formula; case; theory; remark; thermochemical threshold at 0 K [eV]
dissociative attachment process e + RhBr(CO) → Br⁻ + Rh(CO) in the gas phase; -; PBE0-D3(BJ)//ωB97X-D3(BJ); not checked against measurements; -0.37
dipolar dissociation (DD) channel e⁻ + BH(OH) → [OH]⁻ + [BH]⁺ + e⁻ (gas phase); -; CCSD(T)//ωB97X-D3(BJ); not checked against measurements; 13.45
gas-phase dissociative electron attachment e⁻ + i-C3F7CN → i-C3F7 + CN⁻; parent molecule: heptafluoroisobutyronitrile; ωB97M-V//ωB97X-D3(BJ); not checked against measurements; 0.73
the gas-phase dissociative electron attachment e⁻ + IrCp2 → IrCp + Cp⁻; -; PBE0-D3(BJ)//ωB97X-D3(BJ); not checked against measurements; 2.83
gas-phase dissociative ionization e⁻ + Si(tBu)Cl3 → SiCl3 + tBu⁺ + 2 e⁻; -; ωB97M-V//ωB97X-D3(BJ); not checked against measurements; 10.34
the gas-phase dissociative ionization e⁻ + Sb(SiMe3)3 → Sb(SiMe3)2 + SiMe3⁺ + 2 e⁻; -; r2SCAN-D4//ωB97X-D3(BJ); not checked against measurements; 8.85
the gas-phase dissociative ionization e⁻ + MoOCl(OMe) → MoOCl⁺ + OCH3 + 2 e⁻; -; PBE0-D3(BJ)//ωB97X-D3(BJ); not checked against measurements; 12.28
the gas-phase dissociative ionization e⁻ + Ir(OH) → Ir⁺ + OH + 2 e⁻; -; CCSD(T)//ωB97X-D3(BJ); "not checked against measurements; a ground state's spin is unsure"; 12.02
the gas-phase dissociative electron attachment e⁻ + MoCpCl → MoCp + Cl⁻; -; CCSD(T)//ωB97X-D3(BJ); not checked against measurements; 1.88
gas-phase dissociative electron attachment e⁻ + ZrMeF → ZrMe + F⁻; -; CCSD(T)//ωB97X-D3(BJ); "not checked against measurements; a ground state's spin is unsure; spin-contaminated"; 3.28
reaction FeH₂(CO)₄(g) + e⁻ → FeH(CO)₄⁺(g) + H(g) + 2e⁻; -; PBE0-D3(BJ)//ωB97X-D3(BJ); not checked against measurements; 10.71
gas-phase negative ion formation via e⁻ + TaCl(OH) → Ta(OH)⁻ + Cl; -; B2GP-PLYP-D3(BJ)//ωB97X-D3(BJ); "not checked against measurements; a ground state's spin is unsure"; 4.81
dissociative electron attachment to gas-phase Sc(SiH₃)₃ forming SiH₃⁻ and Sc(SiH₃)₂; -; CCSD(T)//ωB97X-D3(BJ); not checked against measurements; 1.04
gas-phase dissociative ionization e⁻ + ZnEt(vinyl) → ZnEt⁺ + C2H3 + 2 e⁻; -; B2GP-PLYP-D3(BJ)//ωB97X-D3(BJ); not checked against measurements; 10.31
gas-phase ion-pair formation e⁻ + SnCl3(OEt) → SnCl3⁻ + OEt⁺ (rearranged) + e⁻; -; B2GP-PLYP-D3(BJ)//ωB97X-D3(BJ); not checked against measurements; 5.27
reaction RhOCl(g) + e⁻ → RhCl⁺(g) + O(g) + 2e⁻; -; PBE0-D3(BJ)//ωB97X-D3(BJ); not checked against measurements; 12.63
reaction TaCl₅(NH₃)(g) + e⁻ → TaCl₄(NH₃)⁺(g) + Cl(g) + 2e⁻; -; r2SCAN-D4//ωB97X-D3(BJ); not checked against measurements; 10.44
reaction MoO₂FCl(g) + e⁻ → MoOFCl⁺(g) + O(g) + 2e⁻; -; r2SCAN-D4//ωB97X-D3(BJ); not checked against measurements; 15.67
gas-phase dissociative electron attachment e⁻ + AlPhCl2 → AlPhCl + Cl⁻; -; r2SCAN-D4//ωB97X-D3(BJ); not checked against measurements; 1.48
gas-phase dissociative electron attachment e⁻ + MoMeCl4 → MoCl4 + CH3⁻; -; PBE0-D3(BJ)//ωB97X-D3(BJ); not checked against measurements; 1.03
gas-phase electron-impact dissociative ionization e + TaCl₅(AsH₃) → TaCl₅⁺ + AsH₃ + 2e; -; ωB97M-V//ωB97X-D3(BJ); not checked against measurements; 10.76
dissociative attachment process e + SiF₄(NH₃) → F⁻ + SiF₃(NH₃) in the gas phase; -; ωB97M-V//ωB97X-D3(BJ); not checked against measurements; 3.55
gas-phase negative ion formation via e⁻ + SiHF₂I → SiHF₂⁻ + I; -; r2SCAN-D4//ωB97X-D3(BJ); not checked against measurements; 1.76
formation of the SiCl₃⁺/Cl⁻ ion pair in electron collisions with free SiCl₄ molecules; -; CCSD(T)//ωB97X-D3(BJ); not checked against measurements; 8.99